SiOCH model surface of methylated a-SiO$_2$ (2.8 Si-CH$_3$/nm², 1.4 OH/nm²), reaction OH* + toluidine → C7H8N* + H2O (toluidine = p-toluidine), in-plane cell area 1.45 nm², pressure of the gas 10 Pa
functional: transition-state theory on optB88-vdW//r²SCAN+rVV10
remark: not checked against measurements; one patch of a glass that a learned potential made; the slab may have a lower form
Arrhenius activation energy for desorption of the gaseous product at 250 °C: 0.24 eV
log10 of the rate coefficient for desorption of the gaseous product in s⁻¹ at 250 °C: 12.1